Q: What does AM05 give for Al5NAsP2Sb (space group Cm) (remark: doubtful: it includes the strain energy of another functional's geometry)?
A: The mixing enthalpy with respect to Cm Al5NAs3Sb and Cm Al5NP3Sb is 5.570 meV atom⁻¹.